First-principles data

r2SCAN on HSE06 geometries run on monoclinic ZrO₂ (space group No. 14), Cu dopant on a Zr site, charge 0, spin 1/2, about C1 symmetry, nucleus: Zr with 7 O at 2.08 to 2.18 Å, 2.08 Å from the atom with the most spin (remark: hardly checked against measurements for such a metal; the isotropic part is numerically unsure by about 3 MHz; the isotropic part lacks core polarization; in a test radical the isotropic part was over 25% off the all-electron value) finished: isotropic ⁹¹Zr hyperfine coupling a = 13.2 MHz
PBEsol on HSE06 geometries run on α-quartz SiO2 (space group P3221), Zr on Si's site next to a vacancy of O, charge +1, spin 1/2, about C1 symmetry, nucleus: Zr with 3 O at 1.89 Å, part of the defect, 3.03 Å from the atom with the most spin (remark: this charge is never the stable one; the isotropic part is numerically unsure by about 3 MHz; the isotropic part lacks core polarization) finished: isotropic ⁹¹Zr hyperfine coupling a = -263 MHz
r2SCAN on HSE06 geometries run on ordered Hf₀.₅Zr₀.₅O₂ (space group No. 7), Hf vacancy, polar orthorhombic phase, Hf and Zr in alternate (001) planes, charge -3, spin 1/2, about C1 symmetry, nucleus: Zr with 7 O at 2.03 to 2.31 Å, 4.14 Å from the atom with the most spin (remark: this charge is never the stable one; the isotropic part is numerically unsure by about 3 MHz; the isotropic part lacks core polarization; in a test radical the isotropic part was over 25% off the all-electron value) finished: isotropic ⁹¹Zr hyperfine coupling a = -16.0 MHz
PBEsol on HSE06 geometries run on diamond cubic Si (space group Fd-3m), interstitial Zr, charge +1, spin 3/2, about Td symmetry, nucleus: Zr with 10 Si at 2.52 to 2.81 Å, part of the defect and with the most spin (remark: hardly checked against measurements for such a metal; much of the isotropic part may be the PAW potential's error; the isotropic part is numerically unsure by about 3 MHz; the orbital term is left out, and may be large; the isotropic part lacks core polarization) finished: isotropic ⁹¹Zr hyperfine coupling a = 14.2 MHz
hybrid DFT (HSE06) run on zircon-type ZrSiO₄, Zr vacancy, charge -3, spin 1/2, about Cs symmetry, nucleus: Zr with 8 O at 1.97 to 2.38 Å, 2.37 Å from the atom with the most spin (remark: this charge is never the stable one; the state is in doubt; the isotropic part is numerically unsure by about 3 MHz; the isotropic part lacks core polarization) finished: isotropic ⁹¹Zr hyperfine coupling a = 7.97 MHz